First-principles data

transition-state theory on RPBE//r2SCAN+rVV10 gives the etch step (*O)2SiF(OH) + HCl(g) → (*O)2SiClF + H2O(g) (HCl replacing OH) on OH-terminated a-SiO2, 4.1 OH/nm² (initial Si site coordination: 1 F at 1.59 Å + 3 O at 1.59/1.61/1.63 Å, A_cell = 1.45 nm²) (remark: r2SCAN+rVV10 missed its lab check on barriers; one patch of a glass that a learned potential made; one site of one small amorphous model; the reference surface relaxed to a lower form; the surface is metastable, as it has a lower form) a log10 of the reaction rate per free site (s⁻¹) from the gas at 1 Torr and 25 °C of -15.1, a log10 of the reaction rate per free site (s⁻¹) from the gas at 1 Torr and 250 °C of -7.8 and a log10 of the reaction rate per free site (s⁻¹) from the gas at 1 Torr and 600 °C of -3.8. transition-state theory on r2SCAN+rVV10 predicts that the etch step (*Si)2(*SiF)SiF + HF(g) → (*Si)(*SiF)SiF2 + *SiH (HF breaking the Si-Si back bond; doped with As; As in place of a subsurface Si, two bonds from the site) on (100) silicon with a 2×1 dimer reconstruction and every dimer atom singly F-terminated (1.18 nm² supercell) (remark: this method missed its lab check on barriers; a state is metallic, and so sensitive to the k-mesh; for very heavy doping, and the dopant's effect is uncertain by about 0.1 eV) has a log10 of the reaction rate per free site in s⁻¹ from the gas phase at 1 Torr and 25 °C of -15.5, a log10 of the reaction rate per free site in s⁻¹ from the gas phase at 1 Torr and 250 °C of -7.5, a log10 of the reaction rate per free site in s⁻¹ from the gas phase at 1 Torr and 600 °C of -3.1, a log base 10 of the per-second reaction rate constant of the adsorbed species at 25 °C of -13.2, a log base 10 of the per-second reaction rate constant of the adsorbed species at 250 °C of -2.2 and a log base 10 of the per-second reaction rate constant of the adsorbed species at 600 °C of 3.6. transition-state theory on HSE06-D3(BJ)//r2SCAN+rVV10 predicts that the reaction N-HfCl2(NH2)* + NH3 → N-HfCl(NH2)2* + HCl (co-reactant's ligand exchange; following N-H* + HfCl4 → N-HfCl3* + HCl and then N-HfCl3* + NH3 → N-HfCl2(NH2)* + HCl; the grafted Hf is bonded to one N and three NH2 of the surface) on β-Si3N4(0001) terminated with 6.0 NH2 and 6.0 NH groups per nm² (surface cell area 1.50 nm²) (remark: r2SCAN+rVV10 missed its lab check on barriers; the products lie above the transition state) has a log10 of the reaction rate per free site in s⁻¹ from the gas at 1 Torr and 100 °C of -4.6, a log10 of the reaction rate per free site in s⁻¹ from the gas at 1 Torr and 200 °C of -3.1, a log10 of the reaction rate per free site in s⁻¹ from the gas at 1 Torr and 300 °C of -2.2, a log10 of the reaction rate per free site in s⁻¹ from the gas at 1 Torr and 400 °C of -1.5, a log10 k (s⁻¹) for barrier crossing starting from an intermediate, 100 °C of -2.2 and a log10 k (s⁻¹) for barrier crossing starting from an intermediate, 200 °C of 0.9. transition-state theory on r2SCAN+rVV10 predicts that the etch step (*Ge)2(*GeH)GeH + CF2(g) → (*Ge)(*GeH)GeH-CF2-*Ge (CF2 inserting into the Ge-Ge back bond) on (100) germanium with a 2×1 dimer reconstruction and every dimer atom singly H-terminated (1.28 nm² supercell) (remark: this method missed its lab check on barriers) has a log10 of the reaction rate per free site in s⁻¹ from the gas phase at 1 Torr and 25 °C of -3.3, a log10 of the reaction rate per free site in s⁻¹ from the gas phase at 1 Torr and 250 °C of -1.5, a log10 of the reaction rate per free site in s⁻¹ from the gas phase at 1 Torr and 600 °C of -0.3, a log base 10 of the per-second reaction rate constant of the adsorbed species at 25 °C of 4.2 and a log base 10 of the per-second reaction rate constant of the adsorbed species at 250 °C of 7.1. transition-state theory on ωB97M-V//r2SCAN+rVV10 gives the reaction SiCl2(g) + CH3* → CH2(SiHCl2)* (insertion in a surface bond) at a surface Si atom at a step's edge on H-covered 4H-SiC(000-1) with bilayer steps, apart from the reacting sites (neighbouring Si site occupied by H, cell area 2.62 nm²) (remark: not checked against measurements) a log10 of the reaction rate per free site in s⁻¹ from the gas at 1 Torr and 1100 °C of -4.8, a log10 of the reaction rate per free site in s⁻¹ from the gas at 1 Torr and 1350 °C of -3.7, a log10 of the reaction rate per free site in s⁻¹ from the gas at 1 Torr and 1600 °C of -2.9, a log10[k(1100 °C)/s⁻¹], starting from the adsorbed state of 4.2, a log10[k(1350 °C)/s⁻¹], starting from the adsorbed state of 5.5 and a log10[k(1600 °C)/s⁻¹], starting from the adsorbed state of 6.5. transition-state theory on HSE06-D3(BJ)//r2SCAN+rVV10 predicts that the reaction PH3(g) → PH2* + H* (dissociative adsorption; PH2 goes to the Si atom and H to the Ge atom) at the two atoms of one dimer (bare Ge and bare Si) on clean Ge(001)-(2×1) surface (surface cell area 2.56 nm²) (remark: r2SCAN+rVV10 missed its lab check on barriers) has a log10 of the reaction rate per free site in s⁻¹ from the gas at 1 Torr and 500 °C of 4.7, a log10[k(300 °C)/s⁻¹], starting from the adsorbed state of 5.2, a log10[k(400 °C)/s⁻¹], starting from the adsorbed state of 6.3 and a log10[k(500 °C)/s⁻¹], starting from the adsorbed state of 7.1.